Compound & Symmetry & Case & Functional & Remark & ΔE_sub [eV] \\
\hline
tetragonal YB4 (yttrium boride) & P4/mbm & silver on the yttrium site, 1/8 substitution & PBEsol & - & 4.96 \\
tetragonal intermetallic TaPd12Sn3 & P4/mmm & antimony on the tin site (site 2 of 2), 1/6 substitution & GAM & doubtful: it includes the strain energy of another functional's geometry & 0.63 \\